DFT results

[PET-OMat-S (machine-learned potential)] Ta2Pt4Ni3 in C2/m, monoclinic: ΔEf = -0.56 eV per atom
[GGA-PBEsol] ordered In0.6Ga0.4P in C2, monoclinic, (100) surface, 9.0 Å thin film: E_vac − E_CBM = 3.62 eV
[r²SCAN50] Cu2InAlO4 in Imm2: calculated largest energy gap near the Fermi level = 6.082 eV, calculated E_LUMO − E_HOMO = 6.082 eV
[r²SCAN] Sr3MgIn in Cmcm, orthorhombic, (001) surface, 5.8 Å thin film: mean density of states in a window of roughly ±0.2 eV centred on EF = 0.747 states/eV per atom
[r²SCAN+rVV10] double perovskite Ba2NiMoO6 in Fm-3m, cubic: νH = 0.275, polycrystalline P-wave velocity = 6.175 km/s, polycrystalline shear wave velocity = 3.443 km/s, Debye temperature (elastic) = 486.6 K
[SevenNet-l3i5 (machine-learned potential)] WAgCu in I4mm: bulk elastic modulus = 170 GPa
[r²SCAN] RuIr3Co in C2/m, monoclinic, (001) surface, 10.1 Å thin film (remark: doubtful): net spin moment = 0.30 μB per atom
[GGA-PBEsol] InAlSe2 in R3m, (11-20) surface, 7.4 Å film: E_vac − E_CBM = 4.60 eV
[r²SCAN+SOC] Sc3Se2S in Immm, orthorhombic, (001) surface, 11.4 Å thin film: mean density of states in a window of roughly ±0.2 eV centred on EF = 0.487 states/eV per atom
[GGA-PBEsol] BaCuAlSi2 in I-4m2, tetragonal, (100) surface, 6.5 Å thin film: E_surf = 0.93 J m⁻²
[r²SCAN] Zr2HfNbSi4Bi4 in I4mm, tetragonal: ρ = 9.261 g/cm3, mean nearest-neighbor separation = 2.796 Å, a-axis length = 5.377 Å, c-axis lattice parameter = 17.39 Å, average distance from Nb to its 9 nearest neighbors = 2.891 Å, average distance from Hf to its 9 nearest neighbors = 2.920 Å
[GGA-PBEsol] YWAs3 in P21/m, monoclinic: volume = 29.4 Å³ per atom